With r²SCAN, we obtain for an O atom (neighbours Zn at 1.97 Å (which has 4 O), In at 2.04 Å (5 O), In at 2.05 Å (3 O); 5.2 Å from the defect) at an O vacancy holding one H (charge 0; as H on metal; the missing O was bonded to 2 Ga and 2 Zn; nearest metals Ga at 1.7 Å, Zn at 2.5 Å, Ga at 2.9 Å, In at 3.3 Å and Zn at 3.5 Å) in low-density a-InGaZnO4 model with ρ = 5.24 g·cm⁻³ (remark: a learned potential made the glass; this form is never the stable one in HSE06) a s-channel spin population in the atom's projector augmented-wave sphere of 0.008 electrons and a p-orbital spin population in the atom's PAW sphere of 0.070 electrons.